formula	case	functional	remark	result
scission of a ring bond in cyclo[CCHCHCHCCHCHCH]*, yielding CHCHCCHCHCHCCH*, on Rh(100)	-	optB88-vdW//rev-vdW-DF2	the same calculation in rev-vdW-DF2 missed its lab check	activation energy from the adsorbed reactant 0.74 eV
amorphous phase of In-Ga-Zn-O with 1:4:1 cation stoichiometry	Zn atom (bonded to 4 O and 1 H; to 5 O without the defect; 1.97 Å from the defect) at an O vacancy holding one H (charge -1; as H on metal; the missing O was bonded to 1 In, 1 Ga and 2 Zn; nearest metals Zn at 1.9 Å, Zn at 2.0 Å, Ga at 2.2 Å, In at 2.2 Å and Ga at 3.4 Å)	LAK on r2SCAN geometries	such values missed their lab check; a learned potential made the glass; metals trap two of the electrons, and in HSE06 such forms are almost never as stable as charge +1; includes a lasting rearrangement of the glass	⁶⁷Zn C_Q 17.1 MHz
dissociation of adsorbed cyclo[C(CH₂CH)CHCHCHCH] into cyclo[C(CH₂C)CHCHCHCH]* and H* on Ir(100)	-	rev-vdW-DF2	this method missed its lab check	activation energy from the adsorbed reactant 0.67 eV
hydroxylated alpha-phase Al₂O₃ (0001) with 15.3 × 10¹⁴ bridging OH groups per cm²	surface O atom (bonded to H and 2 Al, and to In of the adsorbate; donating an H bond to O; level with the adsorbate-free surface's top heavy atom) beside intact adsorbed In(NMe2)3, 0.73 nm⁻² coverage	r2SCAN+rVV10	-	O–H bond length 0.99 angstrom; O-Al bond length (min) 1.90 angstrom; max. O-Al bond distance 2.02 angstrom; surface–adsorbate O–In bond length 2.20 angstrom; H···O hydrogen-bond length (as donor) 1.78 angstrom
amorphous oxide of Ga and Zn in the atomic ratio 5:1	Zn atom (neighbours O at 1.89, 1.95, 2.03 and 2.08 Å; nearest metal Ga at 2.99 Å; 3.84 Å from the defect) at interstitial H (charge +1; as a hydroxyl; nearest metals Ga at 2.3 Å, Zn at 2.3 Å, Ga at 2.7 Å, Ga at 3.0 Å and Ga at 3.6 Å)	LAK ΔSCF on r2SCAN geometries	not checked against measurements; a learned potential made the glass; without the cell's charged background, about 0.2 eV higher per unit of positive charge	EB(Zn 2p) − ⟨EB(Zn 2p, defect-free film)⟩ -0.05 eV
bare ZrN(100)	ordered monolayer of the phosphonic acid C8H19O3P (R-PO(OH)2 → RPO3H* + ½ H2, R = octyl), 3.82 molecules per nm², 2 per cell	optB88-vdW on rev-vdW-DF2 geometries	not checked against measurements	average reaction energy per adsorbate (uncoated surface and gas as reference, negative = favourable) -4.93 eV
hydroxylated anatase TiO₂(001) surface (4.7 terminal OH/nm²)	O atom (in ClHOTi; bonded to H and Ti; accepting an H bond from O, donating an H bond to O) of the adsorbed product of the step (O)2TiCl2* + H2O → (O)2TiCl(OH)* + HCl (earlier: TiCl4 binds at O-H and loses Cl as HCl, then the grafted group loses Cl as HCl to another O-H), 0.78 nm⁻² coverage	r2SCAN+rVV10	the real surface's full reconstruction is left out; the product may have lower forms	O–H bond length 0.97 angstrom; O–Ti bond length 1.81 angstrom; H···A distance as acceptor A in O–H···A 2.01 angstrom; H···O hydrogen-bond length (as donor) 2.00 angstrom; Δz above the uppermost heavy atom of the adsorbate-free surface 1.6 angstrom
tetragonal rutile SnO₂	point defect Co_Sn, charge -1, spin 2, about D2h symmetry, nucleus: Sn with 6 O at 2.06 to 2.07 Å, 5.86 Å from the atom with the most spin, mean of 4 alike	HSE06 hybrid DFT	the isotropic part lacks core polarization	principal ¹¹⁹Sn hyperfine coupling constant of smallest magnitude 0.90 MHz; intermediate-magnitude principal value of the ¹¹⁹Sn hyperfine tensor 1.28 MHz; tin-119 hyperfine tensor eigenvalue with the largest absolute value 1.32 MHz